r2SCAN gives the (110) face of ScZrRu2 in Fm-3m, No. 225 (9.0 Å slab) a theoretical band gap of 0.0 eV.

LDA predicts that the (001) face of KHgSe in C2/m, No. 12 (21.7 Å slab) has a theoretical band gap of 0.7 eV.

HSE06 predicts that Ag2BiO4 in I4_1/a, No. 88 has a theoretical band gap of 0.0 eV.

HSE06 gives Pb3GeSe4 in Pm, No. 6 a theoretical band gap of 0.5 eV.

LDA gives CsNa2TaSe3S in Cm a theoretical band gap of 1.9 eV.

As measured, CuTa2O6 (phase not stated) has a band gap of 2.4 eV (approximate). r2SCAN+rVV10 predicts that CuTa2O6 in P-1 (remark: not the ground state) has a theoretical band gap of 1.2 eV.

HISS predicts that the (110) face of SrNi2In2 in C2/m, No. 12 (11.4 Å slab) has a theoretical band gap of 0.0 eV.

HSE06 gives the (010) surface of Rb2PdO2 in Immm (6.1 Å film) a theoretical band gap of 1.0 eV.